Simulation summary

Crystal & Space group & System & Theory & Remark & Result & measured \\
\hline
Pb2InTe3 & P-3m1 & - & r2SCAN+rVV10 & - & ρ 7.77 g/cm³; energy above the convex hull of competing phases 49 meV per atom; cohesive energy of the solid 3.15 eV per atom; Fermi-level density of states 0.43 per eV per atom & - \\
triclinic Sn2NaF5 & P-1, #2 & - & the Bethe-Salpeter equation (on r2SCAN's bands) & - & E_b^BSE (lowest singlet exciton) 0.734 eV; energy of the first bright exciton relative to the lowest singlet exciton 0.000 meV; total oscillator strength per unit volume of the lowest-energy bright exciton 4.61 per nm³; first bright exciton's oscillator strength in its most strongly absorbed polarisation 13.8 per nm³; E(S_1) − E(T_1) 549.8 meV & - \\
tetragonal NdSrON & P4/mmm, #123 & temperature: 600, doping: 20 & r2SCAN & - & (S²σ)_max for electron doping along the highest-PF axis (CRTA, τ = 10 fs, T = 600 K) 25.2 μW/(cm K²); hole m*_cond at p = 10²⁰ cm⁻³ and 600 K 0.41 m₀; Fermi surface complexity factor at 600 K for a hole concentration of 10²⁰ cm⁻³ 4.8; best-axis power factor S²σ at optimal hole doping at 600 K for a relaxation time of 10 fs 54.9 μW/(cm K²) & - \\
monoclinic Hf2Rb5Cl13 & C2/m, #12 & - & r2SCAN & - & volume 33 Å^3/atom & - \\
KNaPdTe2 & Cmc21 & no spin & r2SCAN & - & ρ 4.39 g/cm³; cohesive energy of the solid 2.95 eV per atom & - \\
trigonal ScLuK2S4 & P-3m1, #164 & - & HSE06 & - & calculated band gap 3.0 eV & - \\
monoclinic Al2Nb5TiZr4 & Pm, #6 & - & r2SCAN & - & total magnetic moment per atom 0.0 μ_B/atom & - \\
θ-TaN & P-6m2 & - & r2SCAN & - & highest Γ-point phonon frequency without LO–TO splitting 548 cm⁻¹; wavenumber of the softest optical phonon 530 cm⁻¹; root mean square phonon frequency ω_rms 379 cm⁻¹ & - \\
cubic Ag2O & - & - & r2SCAN, averaged at 300 K & - & average effective mass of holes 1.13 m₀ & - \\
rhombohedral PdSb6P & R-3m, #166 & - & LDA & - & total magnetic moment per atom 0.0 μ_B/atom & - \\
tetragonal SnTl2Ca & P4/mmm, #123 & - & r2SCAN & - & ρ 8.49 g/cm³; energy above the convex hull of competing phases 64 meV per atom; cohesive energy of the solid 2.69 eV per atom; Fermi-level density of states 0.54 per eV per atom & - \\
L12 Ru3Nb & Pm-3m, #221 & - & isotropic Eliashberg theory in PBEsol & - & isotropic Eliashberg T_c 6.6 K & superconducting temperature 16 K (cubic, synthesised at 10 GPa, 1350 C) \\
tetragonal PbCu2La2 & P4/mbm, #127 & - & r2SCAN & - & volume 25 Å^3/atom & - \\
orthorhombic Sr4H4I3Cl & Pmm2, #25 & - & r2SCAN+rVV10 & - & volume 24 Å^3/atom & - \\
tetragonal InAcSr & I4mm, #107 & - & PBEsol & - & ρ 6.29 g/cm³; Fermi-level density of states 1.47 per eV per atom & - \\
HgPbBi & P-6m2 & - & r2SCAN & - & total magnetic moment per atom 0.0 μ_B/atom & - \\
HfS2 & I41/amd & - & r2SCAN+rVV10 & - & volume 23 Å^3/atom & - \\
triclinic Zr5Ge3B & P-1, #2 & - & r2SCAN & - & ρ 6.90 g/cm³; energy above the convex hull of competing phases 151 meV per atom; cohesive energy of the solid 5.91 eV per atom; Fermi-level density of states 0.61 per eV per atom & - \\
rhombohedral Sn2CaP2 & R-3m, #166 & - & r2SCAN+rVV10 & - & total magnetic moment per atom 0.0 μ_B/atom & - \\
rhombohedral As2Te2S & R-3m, #166 & - & r2SCAN+D4 & - & frequency of the lowest Γ-point optical mode 47 cm⁻¹; maximum phonon frequency ω_max at Γ (with NAC) 256 cm⁻¹ & - \\
hexagonal Ga2HgSe2 & P-6m2, #187 & - & r2SCAN+rVV10 & - & volume 26 Å^3/atom & - \\
ThZrSe6 & Pm & - & a calculation of effective masses (r2SCAN on HSE06+D3's structure, without spin-orbit coupling) & - & average effective mass of holes 0.93 m₀; lowest hole effective mass in any crystal direction 0.40 m₀; largest principal effective mass of holes 16.33 m₀; hole DOS mass 2.94 m₀; energy separation between the highest and second-highest valence bands at the VBM k-point 0.42 eV; minimum splitting between the top two valence bands near the VBM 0.14 eV & - \\
orthorhombic Li2B2S5 & Cmcm, #63 & - & Boltzmann equation in r2SCAN & - & κ_l,avg (300 K, phonon BTE, r2SCAN) 2.27 W/mK & - \\
cubic Hg3PtBa4 & Im-3m, #229 & - & r2SCAN+rVV10, from the optical spectrum & - & Drude plasma energy ħω_p 4.64 eV & - \\
orthorhombic In2CuCa & Cmcm, #63 & - & r2SCAN+rVV10, from the optical spectrum & - & Drude plasma energy ħω_p 4.57 eV & - \\
hexagonal Ga2SeS & P6_3mc, #186 & carriers: holes & PBEsol, with the gap widened to HSE06's & - & electronic dielectric constant with a scissor shift to the HSE06 band gap 6.3; static dielectric constant ε_0 with a scissor correction to the HSE06 gap 8.9 & - \\
monoclinic TiHfCa2O6 & P2_1/c, #14 & - & r2SCAN & without LO-TO splitting & ω_max(Γ) 802 cm⁻¹ & - \\
orthorhombic GaPd2 & Pnma, #62 & - & r2SCAN+rVV10, from the Fermi surface & - & average plasma frequency 4.75 eV & - \\
rhombohedral Hg2MgTeO6 & R-3, #148 & - & r2SCAN & - & phonon frequency with the largest IR intensity 408 cm⁻¹; maximum IR mode intensity 2833 km/mol per formula unit; total integrated infrared absorption intensity per unit volume 58.69 km/mol per Å³; strongest IR peak intensity normalized to the sum of all IR intensities 40 %; highest Γ-point phonon frequency without LO–TO splitting 704 cm⁻¹ & - \\
tetragonal Ga2Ta3 & P4/mbm, #127 & - & r2SCAN+rVV10 & - & volume 16 Å^3/atom & - \\
monoclinic Ga2Mg3As4 & C2, #5 & - & r2SCAN+rVV10 & - & volume 23 Å^3/atom & - \\
triclinic AlIn3Se5S & P1, #1 & - & r2SCAN+rVV10 & - & total magnetic moment per atom 0.0 μ_B/atom & - \\